Calculated properties

crystal, symmetry, system, theory, remark, result
monoclinic hafnium oxide, -, "Ti(Hf)–V(O) complex, minimum-energy configuration at every charge state", DFT-HSE06, the supercell may bias an open shell's anisotropy; not checked against measurements, transition level above the valence band top at a hydrostatic volume change of -1.5% (+1/0) 4.172 eV; transition level above the valence band top at a hydrostatic volume change of +1.5% (+1/0) 4.184 eV; transition level above the valence band top at -2% biaxial strain in the (001) plane (+1/0) 4.262 eV; transition level above the valence band top at +2% biaxial strain in the (001) plane (+1/0) 4.134 eV; transition level above the valence band top at -1% strain under uniaxial stress along [100] (+1/0) 4.197 eV; transition level above the valence band top at +1% strain under uniaxial stress along [100] (+1/0) 4.147 eV
alpha-alumina, "R-3c, no. 167", "Zr(Al)–H(i) complex, minimum-energy configuration at every charge state", DFT-HSE06, the pair may not be bound; not checked against measurements, transition level above the valence band top at a hydrostatic volume change of -1.5% (+2/0) 4.216 eV; transition level above the valence band top at a hydrostatic volume change of +1.5% (+2/0) 4.302 eV; transition level above the valence band top at -2% biaxial strain in the (001) plane (+2/0) 4.329 eV; transition level above the valence band top at +2% biaxial strain in the (001) plane (+2/0) 3.991 eV; transition level above the valence band top at -1% strain under uniaxial stress along [100] in the most favourable orientation (+2/0) 4.292 eV; transition level above the valence band top at +1% strain under uniaxial stress along [100] in the most favourable orientation (+2/0) 4.222 eV
zinc-blende GaSb, F-43m, "Ga on Sb's site, in its lowest form at each charge", DFT-HSE06, the spin is unsure; it may have changed its form; not checked against measurements, transition level above the valence band top at a hydrostatic volume change of -1.5% (0/-1) 0.024 eV; transition level above the valence band top at -2% biaxial strain in the (001) plane in the most favourable orientation (0/-1) 0.014 eV; transition level above the valence band top at -1% strain under uniaxial stress along [110] in the most favourable orientation (0/-1) 0.012 eV
wurtzite gallium nitride, "P63mc, no. 186", "As(N)–Li(Ga) complex, minimum-energy configuration at every charge state", DFT-HSE06, its two charges lie on unlike sites or axes; not checked against measurements, transition level above the valence band top at a hydrostatic volume change of -1.5% (0/-1) 1.477 eV; transition level above the valence band top at a hydrostatic volume change of +1.5% (0/-1) 1.319 eV; transition level above the valence band top at -2% biaxial strain in the (001) plane (0/-1) 1.990 eV; transition level above the valence band top at +2% biaxial strain in the (001) plane (0/-1) 0.729 eV; transition level above the valence band top at -1% strain under uniaxial stress along [100] in the most favourable orientation (0/-1) 1.604 eV; transition level above the valence band top at +1% strain under uniaxial stress along [100] in the most favourable orientation (0/-1) 1.342 eV
4H-SiC, P63mc, "As on Si's site next to Cl on C's site, in its lowest form at each charge", DFT-HSE06, its two charges lie on unlike sites or axes; not checked against measurements, transition level above the valence band top at a hydrostatic volume change of -1.5% (+2/+1) 2.317 eV; transition level above the valence band top at a hydrostatic volume change of +1.5% (+2/+1) 2.272 eV; transition level above the valence band top at -2% biaxial strain in the (001) plane (+2/+1) 2.171 eV; transition level above the valence band top at +2% biaxial strain in the (001) plane (+2/+1) 2.217 eV; transition level above the valence band top at -1% strain under uniaxial stress along [100] in the most favourable orientation (+2/+1) 2.223 eV; transition level above the valence band top at +1% strain under uniaxial stress along [100] in the most favourable orientation (+2/+1) 2.264 eV
zinc-blende indium phosphide, "F-43m, no. 216", "Ir(In) center, minimum-energy configuration at every charge state", DFT-HSE06, the spin is unsure, transition level above the valence band top at a hydrostatic volume change of -1.5% (0/-1) 1.036 eV; transition level above the valence band top at a hydrostatic volume change of +1.5% (0/-1) 1.020 eV; transition level above the valence band top at -2% biaxial strain in the (001) plane in the most favourable orientation (0/-1) 1.036 eV; transition level above the valence band top at +2% biaxial strain in the (001) plane in the most favourable orientation (0/-1) 1.022 eV; transition level above the valence band top at -1% strain under uniaxial stress along [110] in the most favourable orientation (0/-1) 1.007 eV; transition level above the valence band top at +1% strain under uniaxial stress along [110] in the most favourable orientation (0/-1) 1.027 eV
alpha-quartz silica, -, "Al(Si)–Li(i) complex, minimum-energy configuration at every charge state", DFT-HSE06, the supercell may bias an open shell's anisotropy; not checked against measurements, transition level above the valence band top at a hydrostatic volume change of -1.5% (+1/0) 0.285 eV; transition level above the valence band top at a hydrostatic volume change of +1.5% (+1/0) 0.264 eV; transition level above the valence band top at -2% biaxial strain in the (001) plane (+1/0) 0.300 eV; transition level above the valence band top at +2% biaxial strain in the (001) plane (+1/0) 0.246 eV; transition level above the valence band top at -1% strain under uniaxial stress along [100] in the most favourable orientation (+1/0) 0.281 eV; transition level above the valence band top at +1% strain under uniaxial stress along [100] in the most favourable orientation (+1/0) 0.263 eV
diamond cubic silicon, -, "Se(Si)–O(i) complex, minimum-energy configuration at every charge state", DFT-HSE06, -, transition level above the valence band top at a hydrostatic volume change of -1.5% (+1/0) 0.926 eV; transition level above the valence band top at a hydrostatic volume change of +1.5% (+1/0) 0.954 eV; transition level above the valence band top at -2% biaxial strain in the (001) plane in the most favourable orientation (+1/0) 0.759 eV; transition level above the valence band top at +2% biaxial strain in the (001) plane in the most favourable orientation (+1/0) 0.749 eV; transition level above the valence band top at -1% strain under uniaxial stress along [110] in the most favourable orientation (+1/0) 0.872 eV; transition level above the valence band top at +1% strain under uniaxial stress along [110] in the most favourable orientation (+1/0) 0.915 eV